DFT results

* amorphous In-Ga-Zn oxide (In:Ga:Zn = 1:3:6), O atom (bonded to 1 Ga and 2 Zn at 1.85 to 1.96 Å), defect-free, quenched sample 5: r2SCAN with semicore states (remark: such values missed their lab check; a learned potential made the glass) C_Q(¹⁷O) 4.78 MHz
* amorphous indium-gallium oxide (1:2 In:Ga), O atom (bonded to 2 In and 1 Ga; 3.97 Å from the defect) at interstitial H (charge -1; as H on metal; nearest metals In at 1.8 Å, In at 1.9 Å, Ga at 2.6 Å, Ga at 3.0 Å and Ga at 3.1 Å): LAK on r2SCAN geometries (remark: such values missed their lab check; a learned potential made the glass; usually not the lowest form at this charge; includes a lasting rearrangement of the glass) C_Q(¹⁷O) 3.10 MHz
* bare W(110), C atom (bonded to 3 C and Ru) of intact adsorbed (2,4-dimethylpentadienyl)(ethylcyclopentadienyl)ruthenium, coverage 0.88 per nm²: r2SCAN on r2SCAN+rVV10 geometries (remark: partly dissociated, with a bond stretched by over 18%) ground-state partial charge on C from Bader analysis -0.15 e
* As on Ga's site with added H near the interface of Al2O3 on As-terminated In0.5Ga0.5As(001), 2.3 Å into the In0.5Ga0.5As from interface 1, the upper As-terminated (001) face of In0.5Ga0.5As against Al2O3: DFT-HSE06 (remark: one site in one model; shallow levels aren't counted) sole stable charge state within the In$_{0.5}$Ga$_{0.5}$As band gap 1 e